Crystal & Symmetry & Theory & Calculated band gap [eV] \\
\hline
CdSc$_4$Hf(AsO$_4$)$_6$ & #5 & evGW0 & 6.15 \\
VMn & Pm-3m & DFT (r2SCAN) & 0.00 \\